DFT results

InCd2SbO6 (space group #146), Al substitutional on Cd (Al_Cd) (3-fold site), 1 out of 6 by DFT-HSE06 → calculated widest gap near the Fermi level 1.836 eV, calculated gap between filled and empty levels 0.000 eV
lithium indium aluminum selenide (Li2InAlSe4) (space group #121), neutral In vacancy (V_In), 40-atom supercell by DFT-PBEsol → net spin moment of the cell 1 μB, largest spin moment on one atom 0.251 μB
HgCd2S2Se(010) slab (space group #44), 8.4 Å thick film by Stillinger-Weber (force field) → surface energy 0.78 J/m²
niobium nickel germanide (NbNiGe) (space group #62) by SG4 → density of states within about 0.4 eV of the Fermi level 0.628 states/eV per atom